KHgSn(211) (C2/m); r2SCAN+rVV10; surface energy: 0.5 J/m2